Computed values

Fe4Co2PtNi3 [No. 38], 6 GPa / r²SCAN / longest Ni bond length in the first coordination shell 2.589 Å / volume change -3.045 %
MnCoNi2 [No. 47], (001) in-plane biaxial strain of +0.75% / PBEsol / longest Ni bond length in the first coordination shell 2.512 Å / out-of-plane strain ε_⊥ for the (001) orientation -0.434 %
MnPt4CoNi3 [No. 44] / PBEsol / longest Ni bond length in the first coordination shell 2.738 Å
FeNi7B4 [Cmm2] / PBEsol / longest Ni bond length in the first coordination shell 2.679 Å